crystal & system & method & remark & Δ$_{r}$E for separately adsorbed species [eV] \\
\hline
the reaction Ir(cod)(Cp)* → Ir(cyclo[CCH2CH2CHCHCH2CH2CH])(Cp)* + H* on Ir(211) & cod: 1,5-cyclooctadiene & RPBE//rev-vdW-DF2 & this method puts whole depositions too far uphill; an adsorbate's ring lies on the surface, and has nearly left its metal & -1.04 \\